[r2SCAN] PdAg2Au (P4/mmm, no. 123): Pd 4d contribution to N(EF) in states per eV per Pd atom = 0.20, Ag 4d contribution to N(EF) in states per eV per Ag atom = 0.058, Au 5d contribution to N(EF) in states per eV per Au atom = 0.081
[r2SCAN] SrNi4SbAs2 (P4/mmm, no. 123): atomic volume = 17.7 Å³ per atom